First-principles data

crystal; system; method; remark; harmonic frequency of the highest-energy normal mode [cm^-1]
[Pt(C2H4NO2)(OH)3(H2O)]⁰(aq); "octahedral, singlet, ligand bound by 1 amine N and 1 carboxyl O; ligand, in any protonation state: glycinate"; B3LYP-D4/C-PCM with no outer waters; -; 3761
[Hg(C2O4)2(H2O)2]2- in aqueous media; "distorted square pyramidal, singlet, ligand bound by 3 carboxyl O; ligand, in any protonation state: oxalate"; B3LYP-D4/C-PCM with no outer waters; -; 3842
[WO(C2O4)(OH)(H2O)2]⁰(aq); "distorted octahedral, doublet, ligand bound by 2 carboxyl O; ligand, in any protonation state: oxalate"; B3LYP-D4/C-PCM with no outer waters; -; 3821
[La(C4H5O6)(H2O)7]²⁺ complex in water; "square antiprismatic, singlet, ligand bound by 1 carboxyl O, protonated at alcohol O ×2 and carboxyl O; ligand, in any protonation state: L-tartrate"; B3LYP-D4/C-PCM with no outer waters; -; 3839
[Fe(C4H5O6)(H2O)4]⁺ dissolved in water; "octahedral, quintet, ligand bound by 1 alcohol OH and 1 carboxyl O, protonated at alcohol O, carboxyl O and coordinated alcohol O; ligand, in any protonation state: L-tartrate"; B3LYP-D4/C-PCM with no outer waters; -; 3834
[Ce(C7H4O3)(H2O)6]⁺ dissolved in water; "square antiprismatic, doublet, ligand bound by 1 carboxyl O and 1 phenolic O; ligand, in any protonation state: salicylate"; B3LYP-D4/C-PCM with no outer waters; -; 3841
aqueous [Zr(H3SiO4)2(OH)3(H2O)]⁻; "distorted octahedral, singlet, ligand bound by 2 O, protonated at O ×6; ligand, in any protonation state: silicate"; B3LYP-D4/C-PCM with no outer waters; -; 3859
[Hg(C2H3N3)2(H2O)3]²⁺ complex in water; "distorted square pyramidal, singlet, ligand bound by 2 ring N, protonated at ring N ×2; ligand, in any protonation state: 1,2,4-triazole"; B3LYP-D4/C-PCM with no outer waters; a structure keeps a stray imaginary mode; 3844
[Ce(C4H4O6)(OH)(H2O)4]⁺ dissolved in water; "dodecahedral, singlet, ligand bound by 1 alcohol OH and 2 carboxyl O, protonated at alcohol O and coordinated alcohol O; ligand, in any protonation state: L-tartrate"; B3LYP-D4/C-PCM with no outer waters; -; 3827
aqueous [Mn(C4H5O6)(H2O)4]⁺; "octahedral, sextet, ligand bound by 1 alcohol OH and 1 carboxyl O, protonated at alcohol O, carboxyl O and coordinated alcohol O; ligand, in any protonation state: L-tartrate"; B3LYP-D4/C-PCM with no outer waters; -; 3832
[Ta(C3H2O4)(C3H3O4)(OH)3]⁻(aq); "distorted octahedral, singlet, ligand bound by 3 carboxyl O, protonated at carboxyl O; ligand, in any protonation state: malonate"; B3LYP-D4/C-PCM with no outer waters; -; 3816
[Ge(C2H3O2)2(OH)3]⁻(aq); "trigonal bipyramidal, singlet, ligand bound by 2 carboxyl O; ligand, in any protonation state: acetate"; B3LYP-D4/C-PCM with no outer waters; -; 3793
[Mg(C2H3O2)(OH)(H2O)4]⁰(aq); "octahedral, singlet, ligand bound by 1 carboxyl O; ligand, in any protonation state: acetate"; B3LYP-D4/C-PCM with no outer waters; -; 3840
[Mg(C3H3O4)(H2O)4]⁺ dissolved in water; "octahedral, singlet, ligand bound by 2 carboxyl O, protonated at carboxyl O; ligand, in any protonation state: malonate"; B3LYP-D4/C-PCM with no outer waters; -; 3841
[Hg(NO3)(OH)(H2O)2]⁰(aq); "distorted seesaw, singlet, ligand bound by 1 O; ligand, in any protonation state: nitrate"; B3LYP-D4/C-PCM with no outer waters; -; 3840
aqueous [Hf(H3SiO4)2(H2O)6]²⁺; "dodecahedral, singlet, ligand bound by 2 O, protonated at O ×6; ligand, in any protonation state: silicate"; B3LYP-D4/C-PCM with no outer waters; -; 3828
[Ga(C10H8N2)(H2O)4]3+ in water; "octahedral, singlet, ligand bound by 2 ring N; ligand, in any protonation state: 2,2′-bipyridine"; B3LYP-D4/C-PCM with no outer waters; -; 3787
[Sn(C6H4O2)2]2- in aqueous media; "distorted seesaw, singlet, ligand bound by 4 phenolic O; ligand, in any protonation state: catecholate"; B3LYP-D4/C-PCM with no outer waters; -; 3184
[Rh(C3H2O4)(H2O)4]⁺ dissolved in water; "octahedral, singlet, ligand bound by 2 carboxyl O; ligand, in any protonation state: malonate"; B3LYP-D4/C-PCM with no outer waters; -; 3776
[Pt(C2H7NO)2]²⁺ complex in water; "square planar, singlet, ligand bound by 2 alcohol OH and 2 amine N, protonated at coordinated alcohol O ×2; ligand, in any protonation state: ethanolamine"; B3LYP-D4/C-PCM with no outer waters; -; 3727
[Mo(C3H2O4)(H2O)4]⁺ dissolved in water; "octahedral, quartet, ligand bound by 2 carboxyl O; ligand, in any protonation state: malonate"; B3LYP-D4/C-PCM with no outer waters; -; 3796
aqueous [B(C6H5O7)(OH)]⁻; "tetrahedral, singlet, ligand bound by 1 alcohol O and 2 carboxyl O, protonated at carboxyl O; ligand, in any protonation state: citrate"; B3LYP-D4/C-PCM with no outer waters; -; 3823